Ca2AlVO5 (space group Ima2) by r²SCAN → heat of formation -3.14 eV atom⁻¹
t-hafnia by r²SCAN+rVV10 → heat of formation -3.82 eV atom⁻¹; vs experiment: HfO2 (monoclinic, P21/c): formation enthalpy -1144.7 kJ/mol (298 K)
eta-Hf3N2 (space group R-3m), (01-12) surface by r²SCAN → work function 3.60 eV
LiCuF2 (space group R-3m) by r²SCAN → heat of formation -2.22 eV atom⁻¹
SrCa2Ti2O7 (space group I4/mmm) by r²SCAN → heat of formation -3.39 eV atom⁻¹
dinickel silicide (space group Pnma) by r²SCAN → theoretical density 7.56 g/cm³, decomposition energy (negative if stable) -44 meV/atom, atomization energy per atom 5.19 eV atom⁻¹, density of states at the Fermi energy 0.47 per eV per atom; vs experiment: density 7.21 g/cm³ (290 K)
MnFe2 (space group Cmcm) by r²SCAN → heat of formation 0.16 eV atom⁻¹
pyrite-type magnesium ditelluride by r²SCAN+rVV10 → shear modulus 26 GPa, Young's modulus (Y) 66 GPa
L21 Co2CrAl by r²SCAN → net spin moment 0.75 μB per atom; vs experiment: saturation moment per atom 0.388 μB
rock-salt MgSe (space group Fm-3m), no spin by r²SCAN+rVV10 → theoretical density 4.23 g/cm³, atomization energy per atom 3.73 eV atom⁻¹; vs experiment: MgSe (phase not stated): cohesive energy 662 kJ/mol, or 3.43 eV per atom (heats of formation); MgSe (rock salt, Fm-3m): density 4.21 g/cm³
Li2SiS3 (space group Cmc21) by r²SCAN → theoretical density 1.95 g/cm³, decomposition energy (negative if stable) -9 meV/atom, atomization energy per atom 3.99 eV atom⁻¹; vs experiment: density 1.97 g/cm³ (equilibrium orthorhombic, calculated from lattice parameters)
TiPtSi (space group Pnma) by r²SCAN → net spin moment 0.00 μB per atom
Mg2TeSe (space group R3m) by r²SCAN → heat of formation -1.24 eV atom⁻¹
BaCuB2O5 (space group C2) by r²SCAN+U (remark: the magnetic order is undecided) → site magnetic moment (max.) 0.70 μB, volume magnetization μ0M 0.10 T, min(E_non-FM) − EFM 0.0 meV per magnetic atom
thortveitite-type indium germanate (space group C2/m) by r²SCAN → calculated bandgap energy 2.68 eV; vs experiment: band gap 4.43 eV
Cr3Mn3Ni16Si7 (space group R3m) by r²SCAN → cell volume per atom 11.6 Å³/atom